Calculated properties

r2SCAN+D3(BJ) gives a two-dimensional crystal of ordered WSe1.5Te0.5 in P2/m (1 layer thick) (remark: doubtful) an electron affinity of 3.84 eV.

DFT (PBEsol) predicts that Vac_Y^0 in yttrium aluminum oxide Y3AlO6 in R-3 (40-atom simulation cell) has a net spin moment of the cell of 3 μB and a largest spin moment on one atom of 0.458 μB.

PET-MAD-S 1.6 (machine-learned potential) gives Vac_Au^0 in gold niobium sulfide AuNbS3 in Cmcm (30-atom host supercell, chemical potentials taken from the elemental phases) a formation energy of 0.05 eV.

PBEsol+DMFT predicts that the titanium niobium oxide TiNbO4 in Pmma has a largest lasting moment of a d shell in the paramagnet of 0.488 μB, a largest instantaneous moment of a d shell of 1.499 μB and a mass enhancement of the quasiparticles of 1.663.

LDA (VWN) predicts that the (110) face of Hf-Pd-Ag compound HfPd2Ag in P4/mmm (slab thickness = 12.0 Å) has a theoretical band gap of 0.00 eV.

DFT (r2SCAN) gives Ga_Ni (site 4 of 4) in Fe-Co-Ni compound Fe3CoNi4 in R3m (6.25% Ga substitution) a density of states within about 0.4 eV of the Fermi level of 0.858 states/eV per atom, a spin polarisation near the Fermi level of -66.24 %, a net spin moment of the cell of 50.78 μB and a largest spin moment on one atom of 2.936 μB.

rev-vdW-DF2 gives NiAs-type CoS in P63/mmc a density of states within about 0.2 eV of the Fermi level of 0.776 states/eV per atom and a mean Fermi velocity of 3.207 10⁵ m/s.

PET-OMat-S (machine-learned potential) predicts that RbMnCl3 in P4/mbm (remark: not the ground state) has an elastic constant C44 of 16.11 GPa, a highest zone-centre vibration of the computed cell of 252.7 cm⁻¹, a Poisson's ratio (Hill average) of 0.291, a longitudinal speed of sound in a polycrystal of 4.155 km/s, a transverse speed of sound in a polycrystal of 2.256 km/s and an elastic Debye temperature of 251.6 K.

DFT (r2SCAN) predicts that In_Al (next to 7 Al and 5 W) in W-Mo-Al compound W2MoAl8 in C2/m (1/24 substitution) (remark: doubtful: the average over energy may be far from the value at the Fermi level itself, and can even change the other way) has a density of states within about 0.4 eV of the Fermi level of 0.182 states/eV per atom.

DFT (PBEsol) gives the Hf-Mn-Pd compound Hf3Mn2Pd in P4/mmm a bulk modulus of 176 GPa.

DFT (LDA) predicts that the nickel tin antimonide NiSnSb in R-3m has a density of states within about 0.2 eV of the Fermi level of 0.501 states/eV per atom.

DFT (r2SCAN) predicts that the strontium tin selenide SrSn2Se3 in P-3m1 has a lattice constant a of 4.336 Å and a lattice constant c of 10.63 Å.